First-principles data

GGA-PBEsol gives In2AuBaGe in I4mm a heat of formation of -0.55 eV atom⁻¹. r²SCAN predicts that Zn3STe2 in P3m1 has a lowest zone-center optical phonon frequency (negative if imaginary) of 40.32 cm⁻¹, a direction-averaged lattice contribution to the thermal conductivity at 300 K of 7.301 W/m·K, a κph(300 K) perpendicular to the c axis of 7.161 W/m·K, a c-axis κ_lat at 300 K of 7.579 W/m·K and a mean κ_lat of the monoisotopic crystal at T = 300 K of 7.493 W/m·K. G0W0+BSE predicts that AlZnSiN3 in P2_1 has a refractive index at λ = 589 nm from the Bethe–Salpeter equation of 2.142. HSE predicts that GaAlN2 in R3m has a calculated electronic band gap of 3.88 eV.